Simulation summary

crystal & system & theory & remark & quadrupole interaction constant C_Q of the ⁷¹Ga nucleus [MHz] & η$_{Q}$ \\
\hline
low-density non-crystalline InGaZnO$_{4}$ (mass density 5.24 g/cm³) & Ga atom (neighbours O at 1.86, 1.89 and 1.91 Å; H at 1.63 Å; nearest metal Zn at 2.69 Å; 1.63 Å from the defect) at an O vacancy holding one H (charge -1; as H on metal; the missing O was bonded to 1 In, 1 Ga and 1 Zn; nearest metals In at 1.5 Å, Ga at 1.7 Å, Zn at 1.9 Å, Zn at 3.4 Å and Zn at 3.4 Å) & LAK on r2SCAN geometries & such values missed their lab check; a learned potential made the glass; metals trap two of the electrons, and in HSE06 such forms are almost never as stable as charge +1 & 30.6 & 0.34 \\